DFT results

formula & system & functional & remark & C_Q(⁷¹Ga) [MHz] & ηQ \\
\hline
amorphous Ga-Zn oxide (Ga:Zn = 2:1) & Ga atom (bonded to 4 O; 3.54 Å from the defect) at interstitial H (charge -1; as a hydroxyl; nearest metals Zn at 2.4 Å, Ga at 2.4 Å, Ga at 2.4 Å, Zn at 2.5 Å and Ga at 2.6 Å) & DFT (r2SCAN) & such values missed their lab check; a learned potential made the glass; metals trap two of the electrons; includes a lasting rearrangement of the glass; the sign means little, as η is near 1 & 13.9 & 0.91 \\